DFT results

Calculations on the (0 0 1) facet of orthorhombic Th2Ru2Al in Immm, #71 with r2SCAN yield a work function φ of 2.65 eV.

With HSE06, we obtain for rhombohedral HfNI in R-3m, #166 a calculated min. direct gap of 2.95 eV.

Calculations on monoclinic SrScF5 in C2/c, #15 with r2SCAN yield a magnetic moment of 0.00 μ_B/atom.

With r2SCAN+rVV10, we obtain for triclinic Tl8Si3Te3S7 in P1, #1 a mean atomic volume of 29.7 A^3/atom.

With r2SCAN, we obtain for hexagonal Sm3Co2In4 in P-6, #174 (remark: 4f moments left out) a largest atom-resolved magnetic moment of 1.70 Bohr magnetons, a spontaneous magnetization of 0.00 T, a Fermi-level spin polarization magnitude of 0.0 % and an energy of the lowest non-ferromagnetic order relative to the ferromagnetic state of -61 meV per magnetic atom.

Calculations on Pd3Zn/Pd(111) (T = 60 °C, p = 100 Pa) with RPBE yield a minimum exchange energy with the second layer of -0.14 eV, an E_act for O + H of 1.08 eV and an energy barrier for the OH + H reaction of 0.85 eV.

With r2SCAN, we obtain for Hf6Ti5N12 in R-3m a mean atomic volume of 11.3 A^3/atom.

With r2SCAN+rVV10, we obtain for the (100) surface of Ba3BiN in Pm-3m a specific surface energy of 0.70 J/m².